r²SCAN run on tetragonal Ta2WRe4Al in I4/mmm, (001) face finished: surface energy = 3.69 J/m²